the gas-phase reaction SiI3N(C(CH3)(NCH3))(CH3) → CH3NC(CH3)NCH2 + SiHI3 by r2SCAN-D4//PBE0-D3(BJ) (remark: not checked against measurements) => enthalpy change for the reaction at 298 K 215.1 kJ mol⁻¹
the gas-phase reaction NiHBr → Ni + HBr by ωB97M-V//PBE0-D3(BJ) (remark: not checked against measurements; a ground state's spin is unsure; the program warned about an electronic state) => ΔH(298 K) of reaction 182.2 kJ mol⁻¹, reaction Gibbs free energy at 298 K and 1 bar 154 kJ mol⁻¹, reaction Gibbs free energy at 500 K and 1 bar 134 kJ mol⁻¹, reaction Gibbs free energy at 700 K and 1 bar 115 kJ mol⁻¹
insertion RhCl(PF3)2(g) + SiF2(g) → Rh(SiClF2)(PF3)2(g) by PBE0-D3(BJ)//ωB97X-D3(BJ) (remark: the same calculation in ωB97M-V missed its lab check on transition metals' reaction enthalpies; the bond is only partly broken in the product) => molar reaction enthalpy Δ_rH at T = 298 K -226.3 kJ mol⁻¹
gas-phase reaction SnH3(OiPr) → SnH3(OH) + propene by ωB97M-V//PBE0-D3(BJ) (remark: not checked against measurements) => ΔH(298 K) of reaction 59.3 kJ mol⁻¹, reaction Gibbs free energy at 298 K and 1 bar 8 kJ mol⁻¹, reaction Gibbs free energy at 500 K and 1 bar -28 kJ mol⁻¹, reaction Gibbs free energy at 700 K and 1 bar -64 kJ mol⁻¹